DFT results

formula	symmetry	system	method	N(E) within ~0.4 eV of EF [states/eV per atom]
6R-TaS2	R3m	-	mTASK	0.466
ScHf₂Pt₂	P4/mbm, tetragonal	Mg atom occupying a Sc lattice site, sublattice concentration 1/6	optB88-vdW	0.877